With r2SCAN+rVV10, we obtain for wurtzite ZnO ((0001) film at -1% biaxial strain) a volume per cation site of 23.19 Å³, a c/a ratio of 1.645, a mean internal parameter u of 0.3741 and a mean in-plane stress (positive if tensile) of -2.2 GPa.